GGA-PBE predicts that the (110) surface of MnZn in Pm-3m (8.3 Å film) (remark: doubtful: it includes the strain energy of another functional's geometry) has a surface energy of 1.52 J/m².
LDA gives a neutral Ga vacancy (site 2 of 3) in In3Ga3As5Sb in P3m1 (36-atom cell, from the pure elements) (remark: doubtful: it includes the strain energy of another functional's geometry) a formation energy of 1.44 eV.
GGA-PBEsol gives a (110)-cut slab of HgTe (around 12 angstroms thick, outermost tellurium swapped out for sulfur) a mean distance to the nearest neighbour of 2.656 Å, a height between the outermost atoms of 8.747 Å and a distance from a replaced site to the nearest atom of the rest of the film of 2.542 Å.
PBE+D3(BJ) gives Sn2CGe in R3m a density of states within about 0.2 eV of the Fermi level of 0.174 states/eV per atom.